Simulation summary

crystal & symmetry & functional & remark & enthalpy of formation [eV per atom] \\
\hline
HgLuOS & Cmme & HSE & - & -1.74 \\
Au$_3$Rb$_2$CsSb$_2$ & R$\bar{3}$m & r²SCAN & - & -0.58 \\
cubic double perovskite BiLuBa$_2$O$_6$ & - & SCAN & doubtful: it includes the strain energy of another functional's geometry & -2.69 \\
HgMg$_2$O$_3$ & P4/nmm & WC & doubtful: it includes the strain energy of another functional's geometry & -1.98 \\